First-principles data

We ran MACE-MPA-0 (machine-learned potential) on TaNiCo3Cu (space group R3m) and found that its transverse elastic wave velocity in the polycrystal is 2.716 km/s and its Debye temperature ΘD from the average sound velocity is 394.7 K.